[Co(C2H3N4)(H2O)5]⁺ dissolved in water, octahedral, quartet, ligand bound by 1 ring N; ligand, in any protonation state: 3-amino-1,2,4-triazole by ωB97M-V/SMD//B3LYP-D4 with no outer waters → WBI(Co–N_ring) 0.25, lowest Wiberg index between cobalt and an aqua ligand 0.14, WBI_max(Co–OH₂) 0.16
Co(C3H3N2)(H2O)5²⁺ (aq), octahedral, quintet, ligand bound by 1 ring N; ligand, in any protonation state: imidazole by ωB97M-V/SMD//B3LYP-D4 with no outer waters (remark: a ligand is largely a radical, so the oxidation state is only formal) → WBI(Co–N_ring) 0.21, lowest Wiberg index between cobalt and an aqua ligand 0.15, WBI_max(Co–OH₂) 0.16